Calculated properties

Formula	System	Functional	Remark	Result
adsorbate-free MgO(100)	ordered monolayer of C6H6O (R-OH → RO* + H*, R = phenyl, H* on a surface anion), Γ = 3.79 molecules nm⁻², 2/cell	r²SCAN+rVV10 on rev-vdW-DF2 geometries	this kind of calculation missed its lab check; such changes were mostly too negative; protons moved, so the layer isn't quite the equation's product	change in work function on coating (the step in the vacuum level, with no band bending) 0.75 eV
bare monoclinic ZrO2(-111) substrate	ordered monolayer of the alcohol C10H5F17O (R-OH → RO* + H*, R = 1H,1H,2H,2H-perfluorodecyl, H* on a surface anion), Γ = 2.25 molecules nm⁻², 1/cell	rev-vdW-DF2	this kind of calculation missed its lab check; such changes were mostly too negative	change in work function on coating (the step in the vacuum level, with no band bending) -1.01 eV
bare rutile SnO2(110)	ordered monolayer of the phosphonic acid C2H7O3P (R-PO(OH)2 → RPO3H* + H*, R = ethyl, H* on a surface anion), 4.66 molecules per nm², 2 per cell	optB88-vdW on rev-vdW-DF2 geometries	this kind of calculation missed its lab check; sensitive to the slab's thickness; such changes were mostly too negative; not every molecule is bonded to the surface	change in work function on coating (the step in the vacuum level, with no band bending) -2.02 eV
bare Ti(0001) surface	ordered monolayer of the carboxylic acid C7H6O2 (R-COOH → RCOO* + ½ H2, R = phenyl), Γ = 3.85 molecules nm⁻², 2/cell	r²SCAN+rVV10 on rev-vdW-DF2 geometries	this kind of calculation missed its lab check; r2SCAN+rVV10's magnetism here may be an artefact; such changes were mostly too negative; a carboxylate has bent over, and binds through its carbon too; without spin, though the layer may be magnetic	change in work function on coating -1.64 eV
4H-SiC(0001):OH, with a 1:1 ratio of OH to top-layer Si atoms	ordered monolayer of the aminosilane C10H17NSi (O-H* + R-SiMe2(NMe2) → O-SiMe2R* + HNMe2, R = phenyl), Γ = 2.44 molecules nm⁻², 1/cell	BEEF-vdW on rev-vdW-DF2 geometries	this kind of calculation missed its lab check; on the hexagonally stacked one of this polytype's two terraces; such changes were mostly too negative; the uncoated slab has two close forms, which differ in work function	change in work function on coating (the step in the vacuum level, with no band bending) -0.16 eV
bare Ir(111)	ordered monolayer of the amine C8H19N (R-NH2 → RNH2*, R = octyl), 4.49 molecules per nm², 2 per cell	BEEF-vdW on rev-vdW-DF2 geometries	this kind of calculation missed its lab check; such changes were mostly too negative	change in work function on coating -3.32 eV
bare CoSi2(111), ending in a Si-Co-Si trilayer	ordered monolayer of the phosphonic acid C4H11O3P (R-PO(OH)2 → RPO3H* + ½ H2, R = butyl), Γ = 3.28 molecules nm⁻², 2/cell	rev-vdW-DF2	this kind of calculation missed its lab check; such changes were mostly too negative; a proton has passed between the heads, so the equation gives their average form; includes a rearrangement of the surface	change in work function on coating -2.56 eV
bare Al(111) surface	ordered monolayer of the sulfonic acid C18H38O3S (R-SO3H → RSO3* + ½ H2, R = octadecyl), Γ = 3.63 molecules nm⁻², 1/cell	optB88-vdW on rev-vdW-DF2 geometries	this kind of calculation missed its lab check; such changes were mostly too negative; noisy by about 0.05 eV; a thicker slab binds a little more weakly	change in work function on coating -0.24 eV
bare Ni(111) surface	ordered monolayer of the carboxylic acid C7HF5O2 (R-COOH → RCOO* + ½ H2, R = pentafluorophenyl), Γ = 2.75 molecules nm⁻², 1/cell	BEEF-vdW on rev-vdW-DF2 geometries	this kind of calculation missed its lab check; such changes were mostly too negative	change in work function on coating 0.35 eV
bare Ag(111) surface	ordered monolayer of C6H6O (R-OH → RO* + ½ H2, R = phenyl), Γ = 3.97 molecules nm⁻², 2/cell	r²SCAN+rVV10 on rev-vdW-DF2 geometries	this kind of calculation missed its lab check; such changes were mostly too negative	change in work function on coating 0.05 eV
bare Au(111) surface	ordered monolayer of the phosphonic acid C6H6F9O3P (R-PO(OH)2 → RPO3H* + ½ H2, R = 1H,1H,2H,2H-perfluorohexyl), Γ = 2.75 molecules nm⁻², 1/cell	rev-vdW-DF2	this kind of calculation missed its lab check; such changes were mostly too negative; without the herringbone reconstruction	change in work function on coating 0.74 eV
hydroxylated α-Al2O3(1-102) with 4.1 terminal and 4.1 bridging OH per nm²	ordered monolayer of the aminosilane C14H16F17NSi (O-H* + R-SiMe2(NMe2) → O-SiMe2R* + HNMe2, R = 1H,1H,2H,2H-perfluorodecyl), Γ = 2.74 molecules nm⁻², 2/cell	rev-vdW-DF2	this kind of calculation missed its lab check; such changes were mostly too negative	change in work function on coating (the step in the vacuum level, with no band bending) 0.99 eV